DFT results

Zr<sub>2</sub>Nb<sub>4</sub>C<sub>3</sub> in No. 164 | GGA-PBEsol | formation energy: -0.55 eV atom⁻¹
CaCdZnTe<sub>2</sub>Se in No. 5 | PET-OMat-S+D3(BJ) (machine-learned potential) | formation energy: -0.73 eV atom⁻¹
In<sub>7</sub>PAs<sub>5</sub>Sb in No. 160 | GGA-PBEsol | formation energy: -0.16 eV atom⁻¹
TiAl<sub>2</sub>Si in No. 63 | rev-vdW-DF2 | formation energy: -0.28 eV atom⁻¹
Cd2HgZnTe4 in P3m1 | r²SCAN | formation energy: -0.45 eV atom⁻¹
CdPbC<sub>4</sub>N<sub>4</sub>S<sub>4</sub> in No. 5 | HSE | formation energy: 0.13 eV atom⁻¹
Hf<sub>6</sub>NiGe<sub>2</sub> in No. 189 | BEEF-vdW | formation energy: -0.50 eV atom⁻¹
TaZnAl2 in P4/mmm | GGA-PBEsol | formation energy: -0.17 eV atom⁻¹